Simulation summary

crystal & space group & system & method & remark & result \\
\hline
Sc$_{4}$FeRh$_{3}$ & No. 139 & - & DFT-r2SCAN & - & E$_{hull}$ 70 meV per atom; energy of cohesion 5.41 eV per atom; electronic density of states at the Fermi level N(E$_{F}$) 0.30 per eV per atom; unenhanced Sommerfeld coefficient γ 5.60 mJ/(mol K²); D$_{calc}$ 6.82 g/cm³ \\
K$_{3}$BiF$_{7}$ & No. 8 & - & DFT-HSE06 & - & theoretical lowest direct bandgap 1.51 eV; theoretical energy gap including spin-orbit interaction 1.43 eV \\
Mn$_{4}$Co$_{8}$Ga$_{3}$Ge & No. 166 & - & r2SCAN with spin–orbit coupling & - & magnetocrystalline anisotropy constant -0.010 MJ/m³ \\
Mn$_{2}$Cu$_{2}$Al$_{3}$ & No. 65 & - & r2SCAN with spin–orbit coupling & - & magnetocrystalline anisotropy constant 0.069 MJ/m³; magnetocrystalline anisotropy energy 0.021 meV per magnetic atom \\
Hf2Ir5GaB2 & P4/mbm & - & DFT-r2SCAN & - & asymmetry parameter η of the Hf EFG tensor 0.20 \\
tetragonal SrCu$_{2}$O$_{2}$(100)/trigonal SiO$_{2}$(10-10) interface & - & - & r2SCAN+rVV10 & - & shortest film–substrate distance 1.64 Å \\
Zr$_{3}$Mn$_{3}$Ge$_{2}$Si & No. 189 & - & DFT-r2SCAN & - & magnetic Curie temperature 553 K; magnetic transition temperature from mean-field theory (MFT) 792 K; T$_{CW}$ 792 K; total magnon bandwidth W$_{mag}$ 287 meV; spin stiffness D 628 meV Å²; exchange stiffness parameter 14 pJ/m \\
silver tetrachloroaurate & No. 15 & Mn dopant on an Ag site ($\mathrm{Mn_{Ag}}$), at the chemical potentials of the host's decomposition phases & r2SCAN+rVV10 with HSE06 band edges & - & defect formation energy with E$_{F}$ halfway between the VBM and CBM 0.54 eV \\
Co(CO$_{3}$)(O$_{2}$) & No. 1 & - & r2SCAN+U+rVV10 & - & electric field gradient (EFG) V$_{zz}$ at cobalt nuclei 10.2 ×10²¹ V/m²; asymmetry parameter η of the Co EFG tensor 0.16; magnitude of e²qQ/h at the Co site 103 MHz; highest nuclear quadrupole resonance frequency of cobalt 22.1 MHz; electric field gradient (EFG) V$_{zz}$ at carbon nuclei 2.95 ×10²¹ V/m²; asymmetry parameter η of the C EFG tensor 0.40 \\
BaRuV2O8 & P-3 & - & r2SCAN shifted to the HSE06 gap & - & real part of the complex refractive index at 589 nm 1.74; linear absorption coefficient (direct transitions, 589 nm) 17 per μm \\
Ba$_{5}$NiAu & No. 15 & - & DFT-r2SCAN & - & electric field gradient (EFG) V$_{zz}$ at gold nuclei -31.0 ×10²¹ V/m²; asymmetry parameter η of the Au EFG tensor 0.17; magnitude of e²qQ/h at the Au site 410 MHz; highest nuclear quadrupole resonance frequency of gold 206 MHz \\
Fe$_{4}$CoSiB$_{2}$ & No. 140 & - & r2SCAN with spin–orbit coupling & - & local orbital moment on Si for spin quantisation along the a axis -0.002 Bohr magnetons; local orbital moment on B for spin quantisation along the a axis -0.002 Bohr magnetons \\
amorphous Fe-Co-B (18 at.% Co and 13 at.% B, balance Fe) & - & - & DFT-r2SCAN & a learned potential made the glass & modulus of elasticity 143.489 GPa \\
CoRu & No. 51 & - & r2SCAN with spin–orbit coupling & - & local orbital moment on Ru for spin quantisation along the a axis 0.007 Bohr magnetons \\
Ca2NbO4 & Pbam & - & DFT-r2SCAN & - & density-of-states mass of conduction electrons 11 m_e; electron effective density of states (Nc) at room temperature 8.6e+20 per cm³; CB1–CB2 separation 0.00 eV; hole eff. mass 9.1 m_e; hole DOS mass m$_{dh}$ 19 m_e; valence-band effective DOS at room temperature 2.1e+21 per cm³ \\
Na3Bi2USe6 & No. 12 & - & r2SCAN+rVV10 & - & average Bader volume per Na atom 9.7 Å^3; average Bader volume per Bi atom 23.5 Å^3; average Bader volume per U atom 22.6 Å^3; average Bader volume per Se atom 36.8 Å^3 \\
Na$_{2}$Ni$_{2}$MnO$_{6}$ & No. 12 & - & DFT-r2SCAN & - & T$_{CW}$ -90 K \\
ZnInGaO4 & R3m & Mn on Ga's site, in the growth that favours it most & r2SCAN with HSE06 band edges & further charges may be stable & defect formation energy with E$_{F}$ halfway between the VBM and CBM -0.02 eV \\
Y8PtGe3Te4 & R-3m & - & r2SCAN+rVV10 & - & electric field gradient (EFG) V$_{zz}$ at platinum nuclei -6.51 ×10²¹ V/m²; asymmetry parameter η of the Pt EFG tensor 0.00 \\
4H-SiC/a-Ca$_{0.9}$Sc$_{0.1}$O$_{1.05}$ interface & - & - & DFT-r2SCAN & a learned potential made the glass & mass density of the insulator 3.019 g/cm³; ε$_{∞}$ of the gate dielectric 3.414 \\
ordered MgSe$_{0.75}$S$_{0.25}$ & No. 31 & - & DFT-r2SCAN & - & powder d$_{eff}$ 1.15 pm/V \\
Ca$_{4}$Nb$_{2}$O$_{9}$ & No. 14 & Ca self-interstitial ($\mathrm{Ca_{i}}$) & r2SCAN with HSE06 band edges & further charges may be stable & double donor level (2+/+) below E$_{c}$ 0.70 eV \\
ScFe$_{6}$P$_{4}$ & No. 187 & - & r2SCAN with spin–orbit coupling & - & magnetocrystalline anisotropy constant 0.18 MJ/m³; magnetocrystalline anisotropy energy 0.025 meV per magnetic atom \\
Ca2FeGaO5 & Pnma & - & r2SCAN with spin–orbit coupling & - & orbital magnetic moment of iron with spins along the b axis 0.017 Bohr magnetons; orbital magnetic moment of iron with spins along c 0.016 Bohr magnetons \\